Q: What does r2SCAN meta-GGA give for Ag2MgTeS4 (space group Imma, #74)?
A: The (ρλ)_max (worst transport axis) is 228 ×10⁻¹⁶ Ω m².

Task: estimate the r2SCAN meta-GGA result for Mg2In8Sn (space group C2/m, #12).
Answer: (ρλ)_max (worst transport axis) 14.1 ×10⁻¹⁶ Ω m²

Task: estimate the r2SCAN meta-GGA result for NiAuF (space group Pmn2_1, #31).
Answer: (ρλ)_max (worst transport axis) 257 ×10⁻¹⁶ Ω m²

Task: estimate the r2SCAN meta-GGA result for TiPd12Bi3 (space group P4/mmm, #123).
Answer: (ρλ)_max (worst transport axis) 23.4 ×10⁻¹⁶ Ω m²

Task: estimate the r2SCAN meta-GGA result for NiTiVS4 (space group Imma).
Answer: (ρλ)_max (worst transport axis) 192 ×10⁻¹⁶ Ω m² and transport spin polarization 96 %

Q: What does r2SCAN meta-GGA give for Ca2MgNi4As3 (space group P-4m2, #115)?
A: The (ρλ)_max (worst transport axis) is 16.3 ×10⁻¹⁶ Ω m².

Task: estimate the r2SCAN meta-GGA result for MgIrIn (space group Fddd).
Answer: (ρλ)_max (worst transport axis) 41.2 ×10⁻¹⁶ Ω m²

Q: What does r2SCAN meta-GGA give for WPt6Cu5 (space group Cmmm)?
A: The (ρλ)_max (worst transport axis) is 15.8 ×10⁻¹⁶ Ω m².

Q: What does r2SCAN meta-GGA give for Ag3Zn2Al (space group P4/mmm, #123)?
A: The (ρλ)_max (worst transport axis) is 12.3 ×10⁻¹⁶ Ω m².

Q: What does r2SCAN meta-GGA give for Tm3Pt4 (space group R-3, #148)?
A: The (ρλ)_max (worst transport axis) is 27.6 ×10⁻¹⁶ Ω m².

Q: What does r2SCAN meta-GGA give for Hf2Pd4Au3 (space group C2/m, #12)?
A: The (ρλ)_max (worst transport axis) is 23.3 ×10⁻¹⁶ Ω m².

Q: What does r2SCAN meta-GGA give for MnCu4In (space group P63mc)?
A: The (ρλ)_max (worst transport axis) is 24.1 ×10⁻¹⁶ Ω m² and the transport spin polarization is 73 %.

Task: estimate the r2SCAN meta-GGA result for Ti4VRh3 (space group I4/mmm, #139).
Answer: (ρλ)_max (worst transport axis) 44.1 ×10⁻¹⁶ Ω m²

Task: estimate the r2SCAN meta-GGA result for ScCuZn11 (space group C2/m).
Answer: (ρλ)_max (worst transport axis) 17.0 ×10⁻¹⁶ Ω m²

Task: estimate the r2SCAN meta-GGA result for Zr3RhPt2ZnAl2 (space group Amm2, #38).
Answer: (ρλ)_max (worst transport axis) 37.8 ×10⁻¹⁶ Ω m²

Task: estimate the r2SCAN meta-GGA result for Cr3AlB4 (space group Pmmm, #47).
Answer: (ρλ)_max (worst transport axis) 545 ×10⁻¹⁶ Ω m²

Task: estimate the r2SCAN meta-GGA result for Ba3PtIn3Sn2 (space group P-62m, #189).
Answer: (ρλ)_max (worst transport axis) 38.5 ×10⁻¹⁶ Ω m²

Task: estimate the r2SCAN meta-GGA result for Y3Pt4Si6 (space group P2_1/m, #11).
Answer: (ρλ)_max (worst transport axis) 35.0 ×10⁻¹⁶ Ω m²

Task: estimate the r2SCAN meta-GGA result for Y8AgGe5 (space group I-4).
Answer: (ρλ)_max (worst transport axis) 85.1 ×10⁻¹⁶ Ω m²

Task: estimate the r2SCAN meta-GGA result for PdAu6Al2 (space group C2/m, #12).
Answer: (ρλ)_max (worst transport axis) 15.0 ×10⁻¹⁶ Ω m²

Q: What does r2SCAN meta-GGA give for CeNiBiH2 (space group P6_3/mmc, #194)?
A: The (ρλ)_max (worst transport axis) is 83.1 ×10⁻¹⁶ Ω m².

Task: estimate the r2SCAN meta-GGA result for Ta5Sb4 (space group I4/m, #87).
Answer: (ρλ)_max (worst transport axis) 29.5 ×10⁻¹⁶ Ω m²

Q: What does r2SCAN meta-GGA give for MgAu2Sn (space group Pm, #6)?
A: The (ρλ)_max (worst transport axis) is 13.5 ×10⁻¹⁶ Ω m².

Task: estimate the r2SCAN meta-GGA result for Au2Sb (space group Cmcm, #63).
Answer: (ρλ)_max (worst transport axis) 12.2 ×10⁻¹⁶ Ω m²

Task: estimate the r2SCAN meta-GGA result for BaRh2Zn3 (space group P6/mmm, #191).
Answer: (ρλ)_max (worst transport axis) 34.0 ×10⁻¹⁶ Ω m²

Q: What does r2SCAN meta-GGA give for Sr2MgIr3Ga4 (space group P-4m2)?
A: The (ρλ)_max (worst transport axis) is 29.1 ×10⁻¹⁶ Ω m².

Task: estimate the r2SCAN meta-GGA result for Y2Ru3Ge5 (space group Ibam).
Answer: (ρλ)_max (worst transport axis) 216 ×10⁻¹⁶ Ω m²

Q: What does r2SCAN meta-GGA give for kagome FeSn (space group P6/mmm)?
A: The (ρλ)_max (worst transport axis) is 17.1 ×10⁻¹⁶ Ω m² and the transport spin polarization is 59 %.

Q: What does r2SCAN meta-GGA give for Pd7Cu4Au (space group P-3m1, #164)?
A: The (ρλ)_max (worst transport axis) is 15.5 ×10⁻¹⁶ Ω m².

Task: estimate the r2SCAN meta-GGA result for Sr3PtAg (space group P21/c).
Answer: (ρλ)_max (worst transport axis) 53.7 ×10⁻¹⁶ Ω m²

Q: What does r2SCAN+rVV10 give for Zr2BiTe (space group P2_1/c, #14)?
A: The (ρλ)_max (worst transport axis) is 50.1 ×10⁻¹⁶ Ω m².

Q: What does r2SCAN meta-GGA give for Sc2Co3 (space group Immm)?
A: The (ρλ)_max (worst transport axis) is 43.1 ×10⁻¹⁶ Ω m².